Compound, Case, Theory, Remark, Result
amorphous ternary oxide containing indium and gallium in a mole ratio of 3 to 1, "O atom (bonded to 3 In and 1 Ga at 2.10 to 2.27 Å), defect-free quenched configuration #1", r2SCAN with semicore states, such values missed their lab check; a learned potential made the glass, ¹⁷O C_Q 2.05 MHz
"InP (001) (clean, 2x4 mixed-dimer reconstruction)", "reaction GaCl3(g) → GaCl2* + Cl* (dissociative adsorption; GaCl2 goes to the P atom and Cl to the In atom) at the two atoms of one dimer (bare In and bare P), lateral cell area of 2.77 nm²", rev-vdW-DF2//r2SCAN+rVV10, not checked against measurements, "adsorption energy of the reactant before it reacts (negative values mean binding) -1.83 eV; reaction energy with the separated reactants as the zero of energy, to the product -1.49 eV"
gas-phase dissociative electron attachment e⁻ + SiMe3(CH2Ph) → SiMe3 + CH2Ph⁻, -, r2SCAN-D4//ωB97X-D3(BJ), not checked against measurements, thermochemical threshold at 0 K 2.31 eV
polar o-HfO2 co-doped on the cation sublattice with Y (12.5%) and Nb (12.5%), "fully relaxed, one Hf24Y4Nb4O64 special quasirandom structure (SQS), single-domain, x_1 along the long axis and x_3 along P, with P referenced to fluorite", HSE06, not checked against measurements, "d33 -2.2 pm/V; d31 -8.5 pm/V; d32 -1.8 pm/V; d15 -6.0 pm/V; d24 7.2 pm/V; d33,f of a substrate-clamped film along the c axis -4.44 pm/V"